Computed values

a mean-field microkinetic model on r2SCAN+rVV10//rev-vdW-DF2 (worse than guessing on published processes) gives thermal ALD of Mo on Mo(321) from MoF6, then HCOOH (doses: 10 Pa for 2 s then 100 Pa for 10 s, with 5 s purges) (remark: this model missed its lab check; every site acts as a step edge in the model; no growth of Mo, with solid MoF3 favoured; that may be false, as this functional puts deposition too far uphill) a net growth per cycle (GPC) of Mo at 100 °C of 0.00 atoms/nm², a net growth per cycle (GPC) of Mo at 200 °C of 0.00 atoms/nm², a net growth per cycle (GPC) of Mo at 300 °C of 0.00 atoms/nm² and a net growth per cycle (GPC) of Mo at 400 °C of 0.00 atoms/nm². a mean-field microkinetic model on RPBE//rev-vdW-DF2 (worse than guessing on published processes) gives thermally activated (plasma-free) ALD of Mo3Si on Mo3Si(110) with Si termination, half-cycles in the order MoF6, Si2H6 (doses: 10 Pa for 2 s then 100 Pa for 10 s, with 5 s purges) (remark: this model missed its lab check; some by-products' volatility is assumed; saturation is unsure, as dense layers rebuild the surface; no growth of Mo3Si; that may be false, as this functional puts deposition too far uphill) a net growth per cycle (GPC) of Mo at 100 °C of 0.024 atoms/nm² and a net growth per cycle (GPC) of Si at 100 °C of 0.049 atoms/nm². a mean-field microkinetic model on optB88-vdW//rev-vdW-DF2 (worse than guessing on published processes) predicts that thermal ALD, film: MoSi2, starting surface: tetragonal MoSi2(112), Si-terminated, pulse sequence: Mo(CO)6, SiH4, H2 (doses: 10 Pa for 2 s then 100 Pa for 10 s then 100 Pa for 10 s, with 5 s purges) (remark: this model missed its lab check; the model has no sink for the precursor's carbon, so any that stays limits growth; saturation is unsure, as dense layers rebuild the surface; no growth of MoSi2; that may be false, as this functional puts deposition too far uphill) has a net growth per cycle (GPC) of Mo at 100 °C of 0.00 atoms/nm², a net growth per cycle (GPC) of Si at 100 °C of 0.00 atoms/nm², a net growth per cycle (GPC) of Mo at 200 °C of 0.00 atoms/nm², a net growth per cycle (GPC) of Si at 200 °C of 0.00 atoms/nm², a net growth per cycle (GPC) of Mo at 400 °C of 0.025 atoms/nm² and a net growth per cycle (GPC) of Si at 400 °C of 0.051 atoms/nm².